Computed values

SevenNet-0 (machine-learned potential) predicts that O5 V1 W1 in Pmc21 has a lowest zone-centre optic mode frequency (negative when imaginary) of -207.8 cm⁻¹. DFT (PBE) predicts that Cu2GaAlO4 in P-3m1 (+3% biaxial strain in the (0001) plane, other dimensions held) has a lowest zone-centre optic mode frequency (negative when imaginary) of 64.92 cm⁻¹. r2SCAN meta-GGA gives hcp yttrium a lowest zone-centre optic mode frequency (negative when imaginary) of 86.56 cm⁻¹. Stillinger-Weber (force field) predicts that Cd2 S1 Se1 in P-4m2 has a lowest zone-centre optic mode frequency (negative when imaginary) of 118.1 cm⁻¹. SevenNet-l3i5+D3(BJ) (machine-learned potential) gives 2H-tungsten disulphide in P63/mmc (ε_[11-20] = -0.75%, uniaxial) a lowest zone-centre optic mode frequency (negative when imaginary) of 20.01 cm⁻¹. SevenNet-l3i5 (machine-learned potential) gives a 2D sheet of MoS2 (molybdenum disulphide) (+1.5% in-plane uniaxial strain perpendicular to the shortest lattice vector) a lowest zone-centre optic mode frequency (negative when imaginary) of 244.2 cm⁻¹. DFT-LDA gives Al2 Ga1 In1 N4 in P3m1 a lowest zone-centre optic mode frequency (negative when imaginary) of 84.38 cm⁻¹. PET-OMAD-S (machine-learned potential) predicts that NbP in I41md (+1.6% biaxial strain in the (001) plane) has a lowest zone-centre optic mode frequency (negative when imaginary) of 167.6 cm⁻¹. PET-MAD-S 1.6 (machine-learned potential) predicts that C6 Hf3 Nb2 Ta1 in P-3m1 has a lowest zone-centre optic mode frequency (negative when imaginary) of 74.18 cm⁻¹. PET-MAD-S 1.6 (machine-learned potential) predicts that Cl6 Cs1 Pt1 Rb1 in F-43m has a lowest zone-centre optic mode frequency (negative when imaginary) of 61.52 cm⁻¹. PET-MAD-S 1.6+D3(BJ) (machine-learned potential) gives marcasite iron(II) disulfide (ε_[001] = +0.8%, uniaxial) a lowest zone-centre optic mode frequency (negative when imaginary) of 200.5 cm⁻¹. rigid-ion Morse (force field) gives SrSnO3 (strontium stannate) in Imma a lowest zone-centre optic mode frequency (negative when imaginary) of 31.39 cm⁻¹.